Simulation summary

the potassium sodium bismuth oxide KNa$_4$BiO$_5$ (space group C2/m) was studied in r²SCAN, where its formation energy per atom equals -1.46 eV/atom.

LaPtAu (space group Imm2) was studied in r²SCAN, where its volume-specific absorption cross-section σ$_{abs}$/V of a small sphere in H₂O (400–700 nm) equals 14 μm²/μm³ and its volume-specific absorption cross-section σ$_{abs}$/V of a small sphere in H₂O (700–1350 nm) equals 8.2 μm²/μm³.

the Ba-Mg-Ag compound BaMg$_4$Ag$_4$ (space group I4/m) was studied in r²SCAN, where its formation energy per atom equals -0.14 eV/atom.

the Nb-In compound Nb$_5$In$_2$ (space group C2/m) was studied in r²SCAN, where its colour parameter L* equals 79, its a* equals 1, its CIE 1976 b* coordinate equals 3 and its metric chroma C*$_{ab}$ equals 3.